Computed values

We ran r2SCAN+D3(BJ)-ATM on a (010)-oriented surface of Al₂Cu intermetallic (#63) (film thickness 5.8 Å) and found that its E_vac − EF is 4.52 eV. We ran LDA on a sheet of alpha-AgF2 (Pbca) (2 layers) and found that its E_vac − EF is 7.29 eV. When a (010)-oriented surface of platinum palladium silicide PtPdSi₂ (#26) (film thickness 12.2 Å) is calculated with PBE, the E_vac − EF is 4.76 eV. When a (111)-oriented surface of awaruite (Ni₃Fe) (film thickness 6.0 Å) is calculated with PBEsol, the E_vac − EF is 5.16 eV.